When the Cd–Mg complex (Cd<sub>Ga</sub>–Mg<sub>Ga</sub>) in GaN (net magnetization 2 μB (q = 0), 1 μB (q = -1)) is calculated with HISS (remark: such values missed their lab check), the vertical emission energy if radiative (electron capture at charge 0) is 2.86 eV, the vertical photoionization energy (electron release from charge -1) is 3.93 eV, the vertical emission energy if radiative (hole capture at charge -1) is 0.13 eV and the vertical photoionization energy (hole release from charge 0) is 1.19 eV.
We ran r2SCAN on an O atom (bonded to 2 In and 1 Ga; 3.75 Å from the defect) at an O vacancy (charge 0; the missing O was bonded to 2 In and 2 Zn; nearest metals Zn at 1.6 Å, Zn at 1.8 Å, In at 1.8 Å, In at 2.5 Å and Zn at 3.7 Å) in a-In–Ga–Zn–O with cation ratio In:Ga:Zn = 3:1:1 (remark: not checked against measurements; a learned potential made the glass; with the core hole its sign may differ) and found that its initial-state O 1s binding-energy shift (relative to its element's mean in the defect-free film) is 0.24 eV and its initial-state O 1s binding-energy shift (relative to the same atom without the defect) is 0.03 eV.
We ran LAK ΔSCF on r2SCAN geometries on a Zn atom (neighbours O at 1.96, 2.00, 2.02 and 2.02 Å; nearest metal Zn at 3.07 Å) in amorphous In-Zn mixed oxide with a molar In-to-Zn ratio of 1:5 (defect-free, melt-quenched sample 6) (remark: not checked against measurements; a learned potential made the glass) and found that its core-level Zn 2p binding-energy shift (relative to its element's mean in the defect-free film) is -0.06 eV.
We ran rev-vdW-DF2//r2SCAN+rVV10 on O-adsorbed Ta(110) (θ = 19.6 O/nm², initially adsorbate-free surface) (surface area of 0.92 nm² per cell) (remark: a rebuilt layer, which a real surface needn't reach; r2SCAN+rVV10 missed its lab check on level shifts) and found that its work function is 4.41 eV and its change in work function from the unmodified surface is -0.52 eV.
When an O atom (bonded to C, and to Si of the surface) of intact adsorbed acetic acid on bare β-Si3N4(10-10) (coverage 0.76 per nm²) is calculated with HSE06 ΔSCF on r2SCAN+rVV10 geometries (remark: not checked against measurements; at best metastable, as a reacted form is lower; a bond of the surface opens), the core-level O 1s binding-energy shift (relative to O bonded to C in gaseous AcOH) is -1.30 eV.
We ran PBEsol on HSE06 geometries on a Nb substitutional on Mg in MgO (charge +2, spin 1/2, about D4h symmetry, nucleus: Nb with 6 O at 2.00 to 2.09 Å, part of the defect and with the most spin) (remark: transition-metal guests' couplings missed their lab check; much of the isotropic part may be the PAW potential's error; the PAW potential put a test molecule's isotropic part far off; the orbital term is left out, and may be large) and found that its isotropic ⁹³Nb hyperfine coupling a is -155 MHz.
When planar-constrained hexagonal h-GaN with 25% of the cations replaced by Be and 25% by Zr (zero stress, one Ga<sub>24</sub>Be<sub>12</sub>Zr<sub>12</sub>N<sub>48</sub> special quasirandom structure (SQS)) is calculated with r2SCAN+rVV10, the effective coordination number of Ga is 3.6, the mean bond length of Ga is 1.949 Å, the effective coordination number of Be is 3.0, the mean bond length of Be is 1.732 Å, the effective coordination number of Zr is 4.3 and the mean bond length of Zr is 2.095 Å.
When an O atom (bonded to 2 In and 2 Zn; 3.15 Å from the defect) at an O vacancy holding two H (charge 0; as two H on metals; the missing O was bonded to 1 In and 2 Zn; nearest metals Zn at 2.0 Å, In at 2.0 Å, Zn at 2.3 Å, In at 3.2 Å and Ga at 3.5 Å) in a-In–Ga–Zn–O with cation ratio In:Ga:Zn = 3:1:2 is calculated with r2SCAN (remark: such values missed their lab check; a learned potential made the glass), the quadrupole coupling C_Q of ¹⁷O is 2.62 MHz and the field-gradient asymmetry η is 0.80.
When one Kr atom in a-Sc<sub>2</sub>O<sub>3</sub> is calculated with rev-vdW-DF2 on r2SCAN+rVV10 geometries (remark: not checked against measurements; a learned potential made the glass; in some cells a lower path may be missing, or counted from a lower form of the glass, or one of the path's saddles is unconfirmed, so the barrier may be too low), the barrier to permeation (highest point of the easiest path through the glass, relative to the free gas, median over 5 cells) is 5.80 eV and the barrier to diffusion (highest point of the easiest path through the glass, relative to the lowest site, median over 5 cells) is 2.99 eV.
We ran r2SCAN+rVV10//rev-vdW-DF2 on Al(CH<sub>3</sub>) adlayer on Al-terminated NiAl(100) (in-plane cell area 1.0 nm²) (remark: not checked against measurements; at best metastable in rev-vdW-DF2; a forced packing, past saturation) and found that its mean formation energy per adsorbate (11.0 per nm², against Al(s), CH4(g) and H2(g)) is 0.43 eV.
We ran B2GP-PLYP-D3(BJ)//ωB97X-D3(BJ) on the gas-phase dissociative electron attachment e⁻ + TeMe(NEt2) → TeMe⁻ + NEt2 (remark: not checked against measurements) and found that its thermochemical threshold energy at 0 K is 0.09 eV.
We ran HSE06 + one-dimensional multiphonon theory on a P substitutional on O in β-Ga<sub>2</sub>O<sub>3</sub> [C2/m] (3-fold Ga-coordinated O site, mean distance 1.87 Å, total magnetic moment 1 μB for q = +2 and 0 μB for q = +1, metastable configuration for q = +2) (remark: one charge is never the lowest (negative U); other routes probably dominate; such values missed their lab check badly, and real capture can be far faster) and found that its direct multiphonon capture cross-section at 300 K (electron capture at charge +2) is 1.2e-22 cm², its direct multiphonon capture cross-section at 150 K (electron capture at charge +2) is 5.9e-24 cm², its direct multiphonon capture cross-section at 450 K (electron capture at charge +2) is 2.1e-21 cm², its direct multiphonon capture coefficient at 300 K (electron capture at charge +2) is 2.7e-15 cm³/s and its activation energy of the capture cross-section near 300 K (electron capture at charge +2) is 0.17 eV.
We ran r2SCAN with a full core hole on the mean spectrum of 64 random O atoms in amorphous In-Ga-Zn oxide (In:Ga:Zn = 1:3:2) (defect-free, 1 eV broadening, energy scale calibrated to ZnO's measured peak) (remark: such values missed their lab check; a learned potential made the glass) and found that its onset of the O K-edge absorption (where the cross-section reaches 0.25 Mb) is 532.33 eV, its centroid of the O K-edge absorption (over 528 to 548 eV) is 538.68 eV and its peak energy of the O K-edge absorption (the only peak) is 534.7 eV.
When an O atom (bonded to 2 Ga and 1 Zn; to 3 Ga and 1 Zn without the defect; 2.84 Å from the defect) at interstitial H (charge -1; as a hydroxyl; nearest metals Ga at 2.3 Å, Zn at 2.5 Å, Zn at 2.8 Å, Ga at 2.9 Å and In at 2.9 Å) in amorphous In-Ga-Zn oxide (In:Ga:Zn = 2:3:1) is calculated with r2SCAN (remark: such values missed their lab check; a learned potential made the glass; it may ionize in a larger cell; metals trap two of the electrons, and in HSE06 such forms are almost never as stable as charge +1), the quadrupole coupling C_Q of ¹⁷O is 3.74 MHz and the field-gradient asymmetry η is 0.53.
We ran HSE06 on a F substitutional on Te in BiSbTe<sub>3</sub> [P2/m] (ordered alloy, 1e site, first shell of 2 Sb and 4 Bi atoms, mean neighbour distance 3.23 Å) (remark: an unsure finite-size correction; spin-orbit coupling matters here, and is left out; this method missed its lab check) and found that its transition level above valence band (+1/-1) is 0.48 eV and its transition level below conduction band (+1/-1) is 0.15 eV.
When an orthorhombic (Pca2_1) HfO<sub>2</sub>(111) ferroelectric capacitor with Ru(0001) electrodes at zero bias (6 cation planes thick, hcp Ru strained to fit the film, abrupt single-domain model, polarization counted from cubic fluorite, with 1/2 H added for each outermost cation at its top interface, polarized away from the top interface) is calculated with PBEsol with a finer k-mesh on r2SCAN+rVV10 geometries (remark: not checked against measurements; includes any change in the interface's reconstruction), the energy change from the stoichiometric interface (relative to H2 at 0 K, uncorrected) is -0.36 eV per H added.